- amorphous In-Ga-Zn oxide (In:Ga:Zn = 2:1:1), Ga atom (bonded to 5 O; to 4 O without the defect; 2.41 Å from the defect) at an O vacancy holding two H (charge +2; as one H on metal and a hydroxyl; the missing O was bonded to 1 In, 1 Ga and 2 Zn; nearest metals In at 1.8 Å, Zn at 2.0 Å, Zn at 2.2 Å, Ga at 2.4 Å and Zn at 3.6 Å): DFT-r2SCAN (remark: such values missed their lab check; a learned potential made the glass) ⁷¹Ga quadrupolar coupling constant C_Q 17.6 MHz, η<sub>Q</sub> 0.62
- reduced-density amorphous InGaZnO<sub>4</sub> (ρ = 5.53 g cm⁻³), Ga atom (bonded to 4 O at 1.78 to 1.97 Å), sample 8, generated by quenching, no defect introduced: HSE06 on r2SCAN geometries (remark: such values missed their lab check; a learned potential made the glass; the sign means little, as η is near 1) ⁷¹Ga quadrupolar coupling constant C_Q -22.5 MHz
- a-InGaO (In:Ga = 1:2), Ga atom (bonded to 4 O; to 5 O without the defect; 2.51 Å from the defect) at interstitial H (charge -1; as a hydroxyl; nearest metals Ga at 2.5 Å, In at 2.6 Å, Ga at 2.7 Å, In at 2.7 Å and In at 3.5 Å): HSE06 on r2SCAN geometries (remark: such values missed their lab check; a learned potential made the glass; metals trap two of the electrons, and in HSE06 such forms are almost never as stable as charge +1; includes a lasting rearrangement of the glass) ⁷¹Ga quadrupolar coupling constant C_Q 26.4 MHz
- amorphous 1:3:2 indium-gallium-zinc oxide, Ga atom (bonded to 4 O and 1 H; to 5 O without the defect; 1.89 Å from the defect) at an O vacancy holding one H (charge -1; as H on metal; the missing O was bonded to 1 In and 2 Ga; nearest metals Ga at 1.8 Å, Ga at 2.0 Å, Ga at 2.8 Å, In at 3.0 Å and Zn at 3.3 Å): HSE06 on r2SCAN geometries (remark: such values missed their lab check; a learned potential made the glass; metals trap two of the electrons, and in HSE06 such forms are almost never as stable as charge +1; includes a lasting rearrangement of the glass) ⁷¹Ga quadrupolar coupling constant C_Q 43.5 MHz
- amorphous Ga2O3, Ga atom (bonded to 4 O and 1 H; to 4 O without the defect; 1.75 Å from the defect) at interstitial H (charge -1; as H on metal; nearest metals Ga at 1.7 Å, Ga at 1.8 Å, Ga at 2.6 Å, Ga at 3.2 Å and Ga at 3.4 Å): LAK on r2SCAN geometries (remark: such values missed their lab check; a learned potential made the glass; usually not the lowest form at this charge) ⁷¹Ga quadrupolar coupling constant C_Q 14.2 MHz
- a-GaZnO (Ga:Zn = 1:2), Ga atom (bonded to 4 O at 1.80 to 1.90 Å) (the lower in coupling of 2 such), sample 1, generated by quenching, no defect introduced: LAK on r2SCAN geometries (remark: such values missed their lab check; a learned potential made the glass) ⁷¹Ga quadrupolar coupling constant C_Q 15.3 MHz
- a-InGaO (In:Ga = 1:1), Ga atom (bonded to 4 O; 3.78 Å from the defect) at an O vacancy holding one H (charge -1; as H on metal; the missing O was bonded to 2 In and 1 Ga; nearest metals In at 1.8 Å, In at 2.1 Å, Ga at 2.1 Å, In at 3.7 Å and Ga at 3.7 Å): HSE06 on r2SCAN geometries (remark: such values missed their lab check; a learned potential made the glass; metals trap two of the electrons, and in HSE06 such forms are almost never as stable as charge +1) ⁷¹Ga quadrupolar coupling constant C_Q 22.5 MHz
- amorphous In-Ga-Zn oxide (In:Ga:Zn = 4:2:3), Ga atom (bonded to 4 O; 2.91 Å from the defect) at an O vacancy holding one H (charge +1; as H on metal; the missing O was bonded to 1 In, 1 Ga and 2 Zn; nearest metals Zn at 1.8 Å, Zn at 2.1 Å, In at 2.5 Å, Ga at 2.9 Å and Zn at 3.4 Å): DFT-r2SCAN (remark: such values missed their lab check; a learned potential made the glass) ⁷¹Ga quadrupolar coupling constant C_Q 19.4 MHz, η<sub>Q</sub> 0.55